Crystal & Symmetry & Case & Functional & Cell length c [angstrom] & Density [g/cm^3] & Mean nearest-neighbor separation [angstrom] & d_min(Zn–first shell) [angstrom] & Distance from zinc to the furthest atom in its first coordination sphere [angstrom] & Average transverse strain [%] \\
\hline
Zn2GeTe4 & I-42m & -0.75% uniaxial strain along [100] & HSE06 & 11.60 & 5.422 & 2.618 & 2.662 & 2.663 & 0.208 \\